Calculated properties

formula, space group, system, functional, result
AgBiO₂, "C2/m, #12", -, DFT (r2SCAN), cell volume per atom 18 A^3/atom
Pb2AlTaO6, Fm-3m, -, vdW-DF2, formation energy from the elements -2.6 eV/atom
B₂AsSb, "R3m, #160", uniaxial [11̄00] strain of -1.5%, DFT (r2SCAN), computed band-gap energy 0.6 eV
Zn₆S₂TeSe₃, "P1, #1", uniaxial [001] strain of +0.75%, MACE-MPA-0 (machine-learned potential), strain energy Es 0.290 meV/atom; uniaxial stress σ (positive in tension) 0.536 GPa
Ba2Al4Si3Sn, P-4m2, -, HISS+SOC, cell volume per atom 23 A^3/atom
HfZr₂S₂Se₂Te₂, "Cm, #8", -, r²SCAN+D3(BJ), minimum first-shell distance around S 2.497 Å; longest S–neighbour distance in the first coordination sphere 2.586 Å
YZrC₂, "P4/mmm, #123", -, OFR2, formation energy from the elements -0.6 eV/atom
YGa₃N₄, "Pmm2, #25", -, DD-r²SCANH, computed band-gap energy 2.9 eV